r²SCAN predicts that Cs₄V₂O₃(SO₄)₄ in P1̄, triclinic has a number of electrons in occupied 5p states per Cs atom of 6.0, a barycentre of the filled part of the Cs 5p band referenced to the valence band edge Ev of -5.56 eV, a number of electrons in occupied 3d states per V atom of 2.9, a barycentre of the filled part of the V 3d band referenced to the valence band edge Ev of -3.57 eV, a number of electrons in occupied 3p states per S atom of 1.2 and a barycentre of the filled part of the S 3p band referenced to the valence band edge Ev of -5.95 eV.

r2SCAN+U predicts that RbInUCl6 in P-31c has a number of electrons in occupied 5f states per U atom of 2.7, a barycentre of the filled part of the U 5f band referenced to the valence band edge Ev of -1.00 eV, a number of electrons in occupied 3p states per Cl atom of 5.4 and a barycentre of the filled part of the Cl 3p band referenced to the valence band edge Ev of -2.67 eV.

r²SCAN gives La₅NiGa₂ in Pbam, orthorhombic a number of electrons in occupied 5d states per La atom of 2.2, a normalized first moment of the occupied La 5d projected density of states about EF of -1.37 eV, a number of electrons in occupied 4f states per La atom of 0.1, a normalized first moment of the occupied La 4f projected density of states about EF of -1.07 eV, a number of electrons in occupied 3d states per Ni atom of 8.8 and a normalized first moment of the occupied Ni 3d projected density of states about EF of -2.32 eV.

r²SCAN predicts that CsPF₆ in R3̄m, rhombohedral has a number of electrons in occupied 5p states per Cs atom of 6.0, a barycentre of the filled part of the Cs 5p band referenced to the valence band edge Ev of -3.50 eV, a number of electrons in occupied 3p states per P atom of 0.8, a barycentre of the filled part of the P 3p band referenced to the valence band edge Ev of -5.21 eV, a number of electrons in occupied 2p states per F atom of 5.6 and a barycentre of the filled part of the F 2p band referenced to the valence band edge Ev of -2.11 eV.